DFT results

| Formula | System | Method | Remark | Smallest bonded Hf–O distance [Å] | Hf-O bond length (max) [Å] | Distance from surface Hf to the bonded C atom of the adsorbate [Å] |
|---|---|---|---|---|---|---|
| hydroxylated monoclinic HfO2 (-111) facet with 2.3 terminal OH and 2.3 μ-OH groups per nm² | surface Hf atom (bonded to 5 O, and to C of the adsorbate; 1.8 Å below the adsorbate-free surface's top heavy atom) beside intact adsorbed CF2, coverage = 0.76/nm2 | r²SCAN+rVV10 | at best metastable, as a reacted form is lower; a bond of the surface opens | 2.01 | 2.26 | 2.35 |